Calculated properties

## ferroelectric LiNbO3 (space group R3c), Cr on Nb's site
HSE06 hybrid DFT results
remark: a charge may not be stable; this method missed its lab check on levels
classical energy barrier to non-radiative electron capture by the defect in charge state -1: 0.36 eV